Calculated properties

formula & space group & case & theory & remark & result & measured \\
\hline
MoBiN$_{3}$ & C2/c & - & PBEsol & - & electron band mass 0.58 m_e & - \\
ScLiC$_{2}$O$_{6}$ & R$\bar{3}$ & germanium substitutional on carbon, on 1 of 8 sublattice sites & HSE06 & - & computed largest spacing between adjacent energy levels near the Fermi level 5.460 eV; computed HOMO-LUMO energy gap ΔE$_{HL}$ 5.460 eV & - \\
BiZrSc & - & (001) slab, about 8 Å thick, orientation given in the ordered crystal's axes, with hafnium in place of the outermost scandium & r2SCAN & - & computed bandgap energy 0.00 eV & - \\
Cu$_{3}$O$_{2}$F$_{2}$ (0 1 0) surface & P2$_{1}$/c & d$_{slab}$ = 12.0 Å & HSE06 & - & computed bandgap energy 3.00 eV & - \\
vanadium(III) oxyfluoride (VOF) & P4$_{1}$2$_{1}$2 & (0 0 1) surface, d$_{slab}$ = 4.6 Å & PBEsol & - & work function Φ 3.42 eV & - \\
GaPtRh$_{2}$Sc$_{4}$ & R$\bar{3}$m & neutral gallium vacancy, 32-atom supercell, elemental reference states & vdW-DF-cx & doubtful: it includes the strain energy of another functional's geometry & E$_{f}$ 1.53 eV & - \\
WSi2C3 & Imm2 & (010) surface, 9.6 Å film & SevenNet-0 (machine-learned potential) & - & surface energy 1.64 J m⁻² & - \\
In$_{3}$Rh$_{2}$ & - & (0001) slab, thickness ≈ 11 Å, Al substituted for the outermost In & HSE06 & - & computed bandgap energy 0.00 eV & - \\
PuPt2Si2 & P4/nmm & (100) surface, 6.3 Å film & LDA & not the ground state; doubtful: it includes the strain energy of another functional's geometry & surface energy 1.69 J m⁻² & - \\
diniobium carbide (Nb$_{2}$C) & P$\bar{3}$m1 & (11$\bar{2}$0) surface, d$_{slab}$ = 7.8 Å & SevenNet-0 (machine-learned potential) & - & surface energy 2.79 J m⁻² & - \\
Rh$_{2}$YB$_{2}$C (1 0 0) surface & I4/mmm & d$_{slab}$ = 5.6 Å & r2SCAN & - & average nearest-neighbor distance 1.883 Å; slab thickness d between the centres of the outermost atoms 3.775 Å; shortest interatomic distance d$_{min}$ 1.455 Å & - \\
Mo$_{2}$TaBC & Pmc2$_{1}$ & - & PET-MAD-S 1.6 (machine-learned potential) & doubtful: the cell and its end members may not have kept one structure & ΔE$_{mix}$ vs. P4/mbm TaMo$_{2}$B$_{2}$ and P4/mbm TaMo$_{2}$C$_{2}$ 53.08 meV per atom & - \\
SnGe$_{5}$Si$_{8}$ & R3m & neutral antisite tin on the germanium sublattice (site 1 of 5), supercell size: 42 atoms & r2SCAN & - & average nearest-neighbor outward relaxation at the defect site 0.136 Å; largest displacement of a host atom 0.137 Å & - \\
Sc4C2Bi & R-3m & W substituting for Sc (site 2 of 2), 6.25% W & TM & - & DOS near E$_{F}$ (about ±0.4 eV) 0.616 states/eV per atom & - \\
TaHf$_{3}$Se$_{4}$Te$_{4}$ & Cm & two-dimensional crystal, 2-layer slab & rev-vdW-DF2 & - & DOS near E$_{F}$ (about ±0.2 eV) 0.389 states/eV per atom & - \\
Zn$_{5}$Pd$_{6}$Hf & Cmmm & neutral antisite zinc on the palladium sublattice (next to 2 Hf, 4 Pd and 6 Zn), supercell size: 36 atoms & r2SCAN+SOC & - & DOS near E$_{F}$ (about ±0.4 eV) 0.351 states/eV per atom & - \\
Ga$_{2}$InAs$_{3}$ & Pmm2 & neutral antisite gallium on the indium sublattice, 24-atom supercell, elemental reference states & HSE06 & doubtful: it includes the strain energy of another functional's geometry & E$_{f}$ -0.25 eV & - \\
Zn$_{2}$MgSe$_{3}$ (1 0 0) surface & I$\bar{4}$m2 & d$_{slab}$ = 6.1 Å & HSE06 & - & electron affinity (EA) 3.32 eV & - \\
SnAl$_{4}$Au$_{3}$Y$_{2}$ & P$\bar{4}$m2 & - & HSE06 & - & DOS near E$_{F}$ (about ±0.4 eV) 0.256 states/eV per atom & - \\
TlFeF6 & R-3 & neutral Li interstitial, 32-atom cell, from the pure elements & r2SCAN & - & E$_{f}$ -3.68 eV & - \\
NiCoMn$_{2}$ (1 0 0) surface & I$\bar{4}$m2 & d$_{slab}$ = 5.2 Å & HSE06 & - & largest local magnetic moment (spin contribution) 4.081 μ_B & - \\
Pt$_{2}$Ta & - & (001) slab, approximately 8 Å in thickness, {11-20}-oriented with respect to the parent hexagonal axes & HSE06 & - & computed bandgap energy 0.00 eV & - \\
In$_{4}$NP$_{3}$ & Amm2 & arsenic substitutional on nitrogen, on 1 of 4 sublattice sites & HSE06 & - & computed HOMO-LUMO energy gap ΔE$_{HL}$ 0.085 eV & - \\
Ga$_{2}$Ti & - & (001) slab, thickness ≈ 12 Å, Al substituted for the outermost Ga & PBEsol & - & average nearest-neighbor distance 2.672 Å; z$_{max}$ − z$_{min}$ of the atomic positions 10.45 Å; minimum distance d$_{min}$ from a substitution site to any atom in the rest of the slab 2.772 Å & - \\
Ag$_{5}$Au$_{6}$Ge & C2/m & - & r2SCAN & - & unit-cell parameter a 5.019 Å; lattice parameter b 8.750 Å; c lattice constant 9.698 Å; volumetric mass density 14.23 g cm⁻³; average nearest-neighbor distance 2.898 Å; β (conventional cell) 100.6 degrees & - \\
triclinic B$_{2}$CuO$_{6}$Sn & P$\bar{1}$, triclinic & neutral antisite Cu on the B sublattice, 30 atoms per supercell & r2SCAN+rVV10 & - & computed largest spacing between adjacent energy levels near the Fermi level 1.320 eV; computed HOMO-LUMO energy gap ΔE$_{HL}$ 0.524 eV & - \\
CuNi$_{4}$Ti & F$\bar{4}$3m & molybdenum substitutional on titanium, on 1 of 4 sublattice sites & r2SCAN & - & DOS near E$_{F}$ (about ±0.4 eV) 0.734 states/eV per atom & - \\
Sc$_{2}$GeTe$_{4}$ & C2/m & aluminum substitutional on germanium, on 1 of 5 sublattice sites & mBEEF & - & computed largest spacing between adjacent energy levels near the Fermi level 0.805 eV; computed HOMO-LUMO energy gap ΔE$_{HL}$ 0.000 eV & - \\
cobalt(II) bromide (CoBr$_{2}$) & P$\bar{3}$m1 & two-dimensional crystal, 1-layer & HSE06 & - & electron affinity (EA) 3.95 eV & - \\
PbFCl-type cerium oxychloride (1 0 0) surface & - & d$_{slab}$ = 4.0 Å & PBEsol+SOC & - & surface energy 0.49 J m⁻² & - \\
alpha-quartz GeO2 & P3121 & Mn substituting for Ge, 1 in 9 & DD-r2SCANH & - & computed largest spacing between adjacent energy levels near the Fermi level 5.220 eV; computed HOMO-LUMO energy gap ΔE$_{HL}$ 5.220 eV; total magnetization of the cell 3 μ_B; largest local magnetic moment (spin contribution) 2.623 μ_B & undoped GeO2 (hexagonal, quartz type, P3121): band gap 6.6 eV \\
KGeNO (1 0 0) surface & Pca2$_{1}$ & d$_{slab}$ = 8.6 Å & GAM & doubtful: it includes the strain energy of another functional's geometry & surface energy 0.73 J m⁻² & - \\